## AlN(0001) with 75% of the top-layer Al atoms terminated by NH2 and 25% by NH3, etch step *Al + *NH2 + HCl(g) → *Al-Cl + NH3(g) (HCl turning NH2 into NH3), simulation cell of 1.00 nm²
HSE06-D3(BJ)//r²SCAN+rVV10 results
remark: one edge is a state of the slab's back; the polar slab has an unscreened field
calculated pre-reaction bandgap of the thin slab with surface states: 3.42 eV
slab valence band maximum (VBM) including surface states, relative to vacuum, before reaction: -5.89 eV
vacuum-referenced lowest unoccupied eigenvalue of the slab prior to the step: -2.47 eV

## 4H-SiC(0001), with one OH on each top Si atom, etch step (*C)3Si(OH) + H2O(g) + H2O(g) → (*C)2Si(OH)2 + *CH + H2O(g) (H2O breaking the Si-C back bond, with a second H2O as the proton's relay), 0.98 nm² cell
HSE06-D3(BJ)//r²SCAN+rVV10 results
remark: on the hexagonally stacked one of this polytype's two terraces
calculated pre-reaction bandgap of the thin slab with surface states: 3.38 eV
slab valence band maximum (VBM) including surface states, relative to vacuum, before reaction: -6.29 eV
vacuum-referenced lowest unoccupied eigenvalue of the slab prior to the step: -2.91 eV
calculated E_LUMO − E_HOMO of the reacted thin slab (surface states counted, any gas product removed): 3.34 eV
vacuum-referenced energy of the slab's highest occupied state after reaction and desorption of any volatile product: -6.29 eV
lowest unoccupied energy level of the slab relative to vacuum after the reaction step and removal of any gaseous product: -2.95 eV

## (100) silicon with a 2×1 dimer reconstruction and every dimer atom singly H-terminated, etch step (*Si)2SiBr2 + HBr(g) → (*Si)SiBr3 + *SiH (HBr breaking the Si-Si back bond; once the site has reacted with 1 HBr), simulation cell of 1.18 nm²
HSE06-D3(BJ)//r²SCAN+rVV10 results
remark: its k-points omit Γ, so the gap may be too wide
calculated pre-reaction bandgap of the thin slab with surface states: 2.16 eV
slab valence band maximum (VBM) including surface states, relative to vacuum, before reaction: -5.67 eV
vacuum-referenced lowest unoccupied eigenvalue of the slab prior to the step: -3.51 eV
calculated band gap of the thin slab at the transition state, including surface states: 1.83 eV
calculated band gap of the thin slab with adsorbed products, including surface states: 2.24 eV

## amorphous SiO2 with 4.1 Si-CH3 per nm², etch step (*O)3Si(CH3) + HF(g) + NH3(g) → (*O)2SiF(CH3) + *OH + NH3(g) (HF breaking the Si-O back bond, with NH3 as the proton's relay), at the Si that starts bonded to O at 1.61, O at 1.64, O at 1.66 and C at 1.84 Å, whose 1.66 Å bond breaks, 1.45 nm² cell
HSE06-D3(BJ)//r²SCAN+rVV10 results
remark: one patch of a glass that a learned potential made; one site of one small amorphous model
calculated pre-reaction bandgap of the thin slab with surface states: 6.96 eV
slab valence band maximum (VBM) including surface states, relative to vacuum, before reaction: -7.94 eV
vacuum-referenced lowest unoccupied eigenvalue of the slab prior to the step: -0.98 eV